Task: estimate the DFT-PBE result for TlCrICl2 [I4/m].
Answer: net moment 0.0 μB/atom